{"compound": "Hf3TiCr2Ir2", "space_group": "I4mm", "method": "DFT-PBEsol", "E_f [eV atom⁻¹]": -0.4}
{"compound": "FrLiAg2S2", "space_group": "C2/m", "method": "DFT-PBEsol", "E_f [eV atom⁻¹]": -0.6}
{"compound": "TiPt8", "space_group": "I4/mmm", "method": "r2SCAN+SOC", "remark": "doubtful: it includes the strain energy of another functional's geometry", "E_f [eV atom⁻¹]": -0.5}
{"compound": "Ca6Si2SO", "space_group": "C2/m", "method": "DFT-PBEsol", "E_f [eV atom⁻¹]": -1.3}
{"compound": "C54 TiSi2", "space_group": "Fddd", "experiment": "formation enthalpy = -42.9 kcal/mol, or -0.62 eV/atom (298 K)", "method": "r2SCAN+D3(BJ)", "E_f [eV atom⁻¹]": -0.6}
{"compound": "YRh2Zn2", "space_group": "P4/mbm", "method": "r2SCAN+D3(BJ)-ATM", "E_f [eV atom⁻¹]": -0.6}
{"compound": "Ru4CoAl5", "space_group": "P4/mmm", "method": "PET-OMat-S (machine-learned potential)", "E_f [eV atom⁻¹]": -0.6}
{"compound": "In3Ga3P2As4", "space_group": "C222", "method": "DFT-PBEsol", "E_f [eV atom⁻¹]": -0.2}
{"compound": "In5PAs3Sb", "space_group": "Imm2", "method": "DFT (LDA)", "remark": "doubtful: it includes the strain energy of another functional's geometry", "E_f [eV atom⁻¹]": -0.2}
{"compound": "GaBP2", "space_group": "P3m1", "method": "DFT (LDA)", "remark": "doubtful: it includes the strain energy of another functional's geometry", "E_f [eV atom⁻¹]": -0.1}
{"compound": "NiAg2Ir4", "space_group": "Cm", "method": "MS-PBEl", "remark": "doubtful: it includes the strain energy of another functional's geometry", "E_f [eV atom⁻¹]": 0.4}
{"compound": "LaNiGe", "space_group": "P4/nmm", "method": "MACE-MPA-0 (machine-learned potential)", "E_f [eV atom⁻¹]": -0.7}
{"compound": "In2TeSe", "space_group": "P-3m1", "system": "2D form, 1 layer", "method": "MACE-MPA-0+D3(BJ) (machine-learned potential)", "E_f [eV atom⁻¹]": -0.3}
{"compound": "Rb2Bi2O5", "space_group": "P1", "method": "DFT-r2SCAN", "remark": "doubtful: a reported test of magnetic order or of stability may not show what is said of it", "E_f [eV atom⁻¹]": -1.3}
{"compound": "InGaSe2", "space_group": "Pmm2", "method": "PBEsol+D3(BJ)", "remark": "doubtful: it includes the strain energy of another functional's geometry", "E_f [eV atom⁻¹]": -0.4}
{"compound": "RbHS", "space_group": "P21/m", "experiment": "RbHS (R-3m): formation enthalpy = -62.4 kcal/mol, or -0.902 eV/atom (298 K)", "method": "PBEsol+D3(BJ)", "remark": "doubtful: it includes the strain energy of another functional's geometry", "E_f [eV atom⁻¹]": -0.9}
{"compound": "Ca2Pt2GaSn3", "space_group": "Cm", "method": "DFT-PBEsol", "E_f [eV atom⁻¹]": -0.8}
{"compound": "La3NiInS7", "space_group": "P63", "method": "DFT-PBEsol", "remark": "not the ground state", "E_f [eV atom⁻¹]": -1.6}
{"compound": "In5BN3P3", "space_group": "P3m1", "method": "DFT-HSE06", "E_f [eV atom⁻¹]": 0.1}
{"compound": "Au3Zn2Cu6", "space_group": "C2/m", "method": "BLYP", "remark": "doubtful: it includes the strain energy of another functional's geometry", "E_f [eV atom⁻¹]": 0.0}
{"compound": "PdNiSi2", "space_group": "P21/m", "method": "optB86b-vdW", "remark": "doubtful: it includes the strain energy of another functional's geometry", "E_f [eV atom⁻¹]": -0.5}
{"compound": "Ta2VMo3", "space_group": "P4/mmm", "method": "DFT (LDA)", "remark": "doubtful: it includes the strain energy of another functional's geometry", "E_f [eV atom⁻¹]": -0.1}
{"compound": "HfZrS2Te2", "space_group": "Cm", "method": "DFT (LDA)", "remark": "doubtful: it includes the strain energy of another functional's geometry", "E_f [eV atom⁻¹]": -1.3}
{"compound": "Cd5STe3Se", "space_group": "Cm", "method": "DFT-PBEsol", "E_f [eV atom⁻¹]": -0.3}
{"compound": "Ba2PbNb2O8", "space_group": "R-3m", "method": "MACE-MPA-0 (machine-learned potential)", "E_f [eV atom⁻¹]": -2.7}
{"compound": "Mn3Cr2Fe3Co3Si5", "space_group": "R3m", "method": "OFR2", "remark": "doubtful: it includes the strain energy of another functional's geometry", "E_f [eV atom⁻¹]": -0.4}
{"compound": "Cd2Hg4SeS5", "space_group": "P1", "method": "BLYP+D3", "remark": "doubtful: it includes the strain energy of another functional's geometry", "E_f [eV atom⁻¹]": -0.6}
{"compound": "Cu4In4SeS7", "space_group": "Imm2", "method": "WC", "remark": "doubtful: it includes the strain energy of another functional's geometry", "E_f [eV atom⁻¹]": -0.5}
{"compound": "Ca2Cu4SiGe", "space_group": "P-3m1", "method": "DFT-HSE06", "remark": "doubtful: it includes the strain energy of another functional's geometry", "E_f [eV atom⁻¹]": -0.3}
{"compound": "HfAgCuIn", "space_group": "F-43m", "method": "DFT (LDA)", "remark": "doubtful: it includes the strain energy of another functional's geometry", "E_f [eV atom⁻¹]": -0.1}
{"compound": "BaHfF6", "space_group": "Cmme", "method": "SCAN+rVV10", "remark": "doubtful: it includes the strain energy of another functional's geometry", "E_f [eV atom⁻¹]": -4.2}
{"compound": "La2NiAgZn", "space_group": "P21/m", "method": "r2SCAN+rVV10", "E_f [eV atom⁻¹]": -0.3}